compound & functional & remark & result \\
\hline
grain boundary diffusion of Pd along the Σ5 (210)[001] symmetric tilt grain boundary in fcc Rh & DFT (r2SCAN) & this method missed its lab check & energy difference between substitutional Pd and the most stable state of Pd there 0.00 eV; E(Pd_Rh + V_Rh pair) − E(most stable Pd state there) 1.20 eV; ΔE of the Pd interstitial or interstitialcy vs. the most stable Pd configuration there 1.15 eV \\
Pd diffusion along the Σ5 (210)[001] symmetric tilt grain boundary in fcc Cu & DFT (PBEsol) & the same calculation in r2SCAN missed its lab check & energy difference between substitutional Pd and the most stable state of Pd there 0.00 eV; E(Pd_Cu + V_Cu pair) − E(most stable Pd state there) 0.39 eV; ΔE of the Pd interstitial or interstitialcy vs. the most stable Pd configuration there 0.23 eV \\